{"formula": "SrCaBr2Cl2", "sg": "R3m", "xc": "PBE", "remark": "doubtful: the cell and its end members may not have kept one structure", "energy of mixing from SrCaCl4 and SrCaBr4 in the R-3m structure [meV/atom]": 15.47}